We ran HSE06 on r2SCAN geometries on an In atom (bonded to 6 O; 3.08 Å from the defect) at interstitial H (charge -1; as a hydroxyl; nearest metals Ga at 2.4 Å, Zn at 2.5 Å, Zn at 2.5 Å, In at 2.6 Å and In at 3.1 Å) in low-density a-InGaZnO₄ (ρ = 5.24 g/cm³) (remark: such values missed their lab check, which had only other elements; a learned potential made the glass; metals trap two of the electrons, and in HSE06 such forms are almost never as stable as charge +1; includes a lasting rearrangement of the glass) and found that its indium-115 quadrupolar coupling C_Q is -194 MHz.